Calculated properties

Q: What does r2SCAN+rVV10 give for an unsupported (010) nanosheet comprising 6 cationic layers of orthorhombic Pca21-HfO2 (bulk P along [001], NH-substituted surfaces (1 O replaced per 26 Å² on each)) (remark: not checked against measurements; sensitive to the arrangement of H; the k-mesh can miss a band edge)?
A: The ionisation potential averaged over the two faces is 5.80 eV, the electron affinity referenced to the mean vacuum level of the two surfaces is 2.51 eV and the theoretical electronic band gap (counting any surface states) is 3.29 eV.

Task: estimate the r2SCAN+rVV10 result for a slab model of the cubic ZrO2 (111) surface (Fm-3m, free-standing, 3 cation layers) (no adsorbates, symmetry imposed) (remark: not checked against measurements; keeps its phase only while its symmetry is held; the k-mesh can miss a band edge).
Answer: ionisation potential averaged over the two faces 7.20 eV, electron affinity referenced to the mean vacuum level of the two surfaces 3.04 eV and theoretical electronic band gap (counting any surface states) 4.16 eV